Calculated properties

With scalar-relativistic MP2, we obtain for a free pair of neutral calcium and vanadium atoms (b = 0 trajectory on the lowest electronic state found, as a function of relative translational energy) (remark: not checked against measurements) a minimum internuclear distance at a collision energy of 30 eV of 1.206 Å, a minimum internuclear distance at a collision energy of 100 eV of 0.928 Å, a minimum internuclear distance at a collision energy of 300 eV of 0.704 Å, a minimum internuclear distance at a collision energy of 1000 eV of 0.4855 Å and a minimum internuclear distance at a collision energy of 3000 eV of 0.3243 Å.
Calculations on a free-standing (010) film of 6 cation layers cut from monoclinic (P21/c) Hf0.5Zr0.5O2 (Hf and Zr in alternate planes, with 2 H2O taken up on each face per 27 Å² cell) with one-shot HSE06 on r2SCAN+rVV10 orbitals and geometries (remark: not checked against measurements; sensitive to the arrangement of H) yield an ionisation potential shift relative to the clean slab (measured from the bulk valence band maximum, averaged over the two faces) of -2.15 eV.
With r2SCAN+rVV10, we obtain for a single W adatom on the W_0.75Ga_0.25 surface alloy on W(110) (alloyed in the top layer only) (remark: this method missed its lab check on metal adatoms; the added element's arrangement is assumed) an adsorption energy relative to the free atom (negative = bound) of -6.335 eV.
With r2SCAN, we obtain for an In atom (bonded to 6 O; 2.42 Å from the defect) at interstitial H (charge -1; as a hydroxyl; nearest metals Zn at 2.3 Å, In at 2.4 Å, Zn at 2.4 Å, Zn at 2.5 Å and Zn at 2.8 Å) in non-crystalline InGaZnO4 (remark: such values missed their lab check, which had only other elements; a learned potential made the glass; it may ionize in a larger cell; metals trap two of the electrons, and in HSE06 such forms are almost never as stable as charge +1; includes a lasting rearrangement of the glass) a C_Q (e²qQ/h) of ¹¹⁵In of -139 MHz and an electric field gradient asymmetry parameter of 0.85.
With r2SCAN+rVV10, we obtain for cubic zinc-blende AlN with 8.33% of the cations substituted by Ca and 8.33% by Ge (stress-free, Al40Ca4Ge4N48 SQS supercell, one configuration) a volume per cation site of 21.86 Å^3.
With HSE06 ΔSCF on r2SCAN+rVV10 geometries, we obtain for a B atom (bonded to 3 Cl, and to N of the surface) of intact adsorbed BCl3 on β-Si3N4(0001) with 6.0 NH2 and 6.0 NH per nm² (coverage 0.67 per nm²) (remark: its lab check passed, but had no case like this) a binding energy Eb of the boron 1s level with respect to the vacuum level of the surface without adsorbates (calibrated to one measured line) of 196.46 eV.
With r2SCAN, we obtain for substitutional P on the Al site (P_{Al}) in alpha-alumina (defect charge of +2) (remark: such values missed their lab check) an initial-state contribution to the O 1s XPS binding-energy shift from the pristine crystal, averaged over 3 atoms 1.7 Å from the defect centre of 1.90 eV, an initial-state contribution to the O 1s XPS binding-energy shift from the pristine crystal, averaged over 3 atoms 1.8 Å from the defect centre of 1.90 eV and an initial-state contribution to the O 1s XPS binding-energy shift from the pristine crystal, averaged over 3 atoms 3.2 Å from the defect centre of 0.79 eV.
Calculations on the reaction Zr(NMe2)4 → C8H23N4Zr* + H* (by C-H scission; Zr(NMe2)4 = tetrakis(dimethylamido)zirconium) at a full inhibitor layer of butanethiol (bound by BuSH → C4H9S* + ½ H2; 6.1 per nm²), less one molecule per cell, on clean Cu(111) (slab cell with a surface area of 1.48 nm²) with rev-vdW-DF2//r2SCAN+rVV10 (remark: not checked against measurements) yield an ETS − E(separated reactants) of 2.22 eV, an energy barrier with respect to the adsorbed state of 2.76 eV and a transition-state energy difference between the inhibited and uninhibited surfaces (inhibited − uninhibited, each at its best site) of 2.90 eV.
With HSE06-D3//r2SCAN+rVV10, we obtain for atomic F adsorbed on Ge(100)-(2×1), with one SH and one H on each dimer, and every SH on the same side of the row (coverage 0.78 per nm²) (remark: not checked against measurements; a bond of the surface opens) a ΔE_ads (negative means binding) of -3.21 eV and an adsorption energy per half F2 molecule consumed, free F2 as reference of -2.44 eV.
With RPBE, we obtain for an ordered alloy with Ga on 1 of 4 Al sites in AlN (P63mc) (wurtzite structure, neutral Al3GaN4 cell of symmetry P3m1, Ga fills whole (0001) planes) a mean lattice parameter ⟨a⟩ (host-cell basis) of 3.169 Å and an average lattice parameter c referred to the host unit cell of 5.112 Å.
Calculations on the reaction Si-O + NH3 → Si-NH2 + H-O of one molecule with one Si-O bond in standard-density a-SiO2 network prepared by the bond-switch technique (scission of a representative 1.61 Å bond, with 4 O around the attacked silicon and 2 Si subtending 132° at the leaving oxygen) with r2SCAN+rVV10 (remark: the glass is a bond-switching model; the attacked bond doesn't fully break) yield a zero-point energy (ZPE) contribution to the transition state energy, referenced to the isolated molecule and the empty glass of 0.03 eV and a reaction-energy zero-point correction ΔZPE (free gas and pristine glass as reference) of 0.09 eV.
With B2GP-PLYP-D3(BJ)//ωB97X-D3(BJ), we obtain for gaseous HfCl(OMe) (name: chloro(methoxo)hafnium) (remark: not checked against measurements; the spin-orbit correction may lower a closed shell slightly too much) a vertical ionization energy of 7.34 eV, an ionization energy (adiabatic) of 6.82 eV, an EA (vertical) of 0.56 eV and an electron affinity E(optimized neutral) − E(optimized anion) of 0.69 eV.